DFT results

PBEsol predicts that C54 titanium digermanide (Fddd, no. 70) ((001) biaxial strain, ε = +0.5%) has a density of states within about 0.2 eV of the Fermi level of 0.358 states/eV per atom, an energy relative to the unstrained cell of 0.535 meV/atom and a mean in-plane stress, positive in tension of 1.169 GPa. LDA gives SnAl3Ta2 (Fmmm, no. 69) a density of states within about 0.2 eV of the Fermi level of 0.348 states/eV per atom. optB88-vdW predicts that AlCd2 (P-62m, no. 189) (remark: doubtful) has a density of states within about 0.2 eV of the Fermi level of 0.368 states/eV per atom. r2SCAN gives Ca3AlO (Pm-3m) a density of states within about 0.2 eV of the Fermi level of 0.658 states/eV per atom. LDA predicts that Ti3TaCN (Cm, no. 8) has a density of states within about 0.2 eV of the Fermi level of 0.751 states/eV per atom. BEEF-vdW gives RuWSi2 (P-6m2, no. 187) a density of states within about 0.2 eV of the Fermi level of 0.495 states/eV per atom and a mean Fermi velocity of 3.786 10⁵ m/s. TASK predicts that AlRu2Sc2 (Immm, no. 71) has a density of states within about 0.2 eV of the Fermi level of 0.555 states/eV per atom. LDA gives T′-phase lanthanum cuprate ((001) biaxial strain, ε = +1%) a density of states within about 0.2 eV of the Fermi level of 0.219 states/eV per atom. r2SCAN predicts that Zr3Ag3Cu2 (P-62m) has a density of states within about 0.2 eV of the Fermi level of 1.008 states/eV per atom, a shear modulus (Hill average) of 32.74 GPa, a Young's modulus (Hill average) of 89.81 GPa, an elastic constant C11 of 172.4 GPa, an elastic constant C12 of 84.89 GPa and an elastic constant C13 of 103.8 GPa. r2SCAN-L gives YAg2Zn2 (I4/mmm) (-1.2% biaxial strain in the (110) plane) a density of states within about 0.2 eV of the Fermi level of 0.530 states/eV per atom. optB88-vdW gives HfTe2 (hafnium ditelluride) (P6_3mc, no. 186) ((0001) biaxial strain, ε = -1%) a density of states within about 0.2 eV of the Fermi level of 0.256 states/eV per atom, an energy relative to the unstrained cell of 2.034 meV/atom and a mean in-plane stress, positive in tension of -0.982 GPa. mBEEF predicts that Zr3SeTe5 (P3m1, no. 156) ((0001) biaxial strain, ε = +0.8%) has a density of states within about 0.2 eV of the Fermi level of 0.185 states/eV per atom.